DFT results

Ru adatom on free-standing 1H-WS2 monolayer with a WS_3 vacancy cut from the upper face, one W removed with three of its S neighbours by HSE06+rVV10 on r2SCAN+rVV10 geometries (remark: the same calculation in r2SCAN+rVV10 missed its lab check) -> maximum binding energy over all sites, relative to the free atom (positive = bound) 7.08 eV, energy change from an adatom on the pristine sheet to the most stable site -4.86 eV
the gas-phase reaction GaMe2(O2CH) → GaHMe2 + CO2 by transition-state theory on ωB97M-V//PBE0-D3(BJ) (remark: not checked against measurements) -> log10 of the high-pressure-limit rate constant in s⁻¹ at 200 °C -3.5, log10 of the high-pressure-limit rate constant in s⁻¹ at 300 °C -0.5, log10 of the high-pressure-limit rate constant in s⁻¹ at 400 °C 1.6
Pd2Si in P-62m, hexagonal, H_i migration, (001) in-plane diffusion, highest-lying saddle configuration, hydrogen neighboured by 3 Pd and 2 Si by r2SCAN -> closest H-Pd contact 1.81 Å, closest H-Si contact 2.05 Å, distance between the H atom and the closest Si site of the perfect lattice 1.76 Å, hydrogen hopping distance 2.65 Å
bare TiSi2 (001) substrate (C54 phase), Ga atom (bonded to 3 C, and to Si and Ti of the surface) of intact adsorbed GaEt3, coverage = 0.64/nm2 by r2SCAN on r2SCAN+rVV10 geometries (remark: the thin slab distorts; the surface is metastable, as it has a lower form; at best metastable, as a reacted form is lower) -> net Bader charge of the gallium atom in the ground state 0.98 e, net Bader charge of the core-ionized gallium atom, core-hole charge included 0.97 e, increase in the adsorbate's Bader electron population with the core hole (an overestimate of the charge transfer) 0.80
YRu2Si2 in I4/mmm, tetragonal by HSE06 (remark: not checked against measurements) -> ballistic-limit conductance per cross-sectional area, current crossing the (001) plane 0.648 ×10¹⁵ S/m², ballistic-limit conductance per cross-sectional area, current crossing the (100) plane 0.484 ×10¹⁵ S/m², ballistic-limit conductance per cross-sectional area, current crossing the (110) plane 0.461 ×10¹⁵ S/m², ballistic-limit conductance per cross-sectional area, current crossing the (101) plane 0.518 ×10¹⁵ S/m², ballistic-limit conductance per cross-sectional area, current crossing the (111) plane 0.468 ×10¹⁵ S/m², ballistic conductance per area, mean over all planes 0.537 ×10¹⁵ S/m²
Si(111) capped by a monolayer of H, one on each topmost Si, etch step (*Si)SiH3 + HF(g) → *SiH + SiH3F(g) (HF breaking the last Si-Si back bond), 1.15 nm² surface cell by ωB97M-V//r2SCAN+rVV10 (remark: r2SCAN+rVV10 missed its lab check on barriers) -> forward activation barrier starting from the adsorbed reactant 1.62 eV, TS energy relative to separated reactants 1.50 eV, energy barrier of the back reaction from the adsorbed products 2.61 eV
dissociation of adsorbed CH into C* and H* on Ru(10-11) by non-spin-polarized r2SCAN+rVV10//rev-vdW-DF2 (remark: the same calculation in rev-vdW-DF2 missed its lab check; these minima needn't be the lowest) -> ETS − E_min, with min the local minimum just before the transition state 0.880 eV, reverse barrier height measured from the first local minimum past the saddle point 0.681 eV
amorphous HfO2 with 6.7 OH per nm², HfCl4 adsorbed on a full inhibitor layer of ethanethiol (bound by EtSH + OH* → C2H5S* + H2O; 3.3 per nm²), 1.19 nm² cell by HSE06-D3(BJ)//r2SCAN+rVV10 (remark: not checked against measurements; includes a rearrangement of the surface; one patch of a glass that a learned potential made) -> E_ads of the molecule (negative = bound) -1.65 eV